First-principles data

AcRh(AsO4)2 (C2/m)
functional: DFT-r2SCAN
shortest As–O distance: 1.66 Å
shortest Rh–O distance: 2.00 Å
shortest Ac–O distance: 2.58 Å